formula	symmetry	system	functional	result
NbHfC2	P4/mmm	zirconium dopant on a hafnium site, substitution level 1/8	PBEsol	average DOS within approximately ±0.4 eV of the Fermi level 0.281 states/eV per atom
tetragonal FeTe	P4/nmm	sheet, 1 layer	PBE+D3(BJ)	largest single-site spin moment (m_max) 1.856 μB
Al2Ru4NbTi	R-3m	-	PBEsol	length of lattice vector a 4.298 Å; unit-cell parameter c 21.04 Å
BSbO4	I-4	(100) surface, 7.2 Å film	PBEsol	E_surf 1.14 J/m^2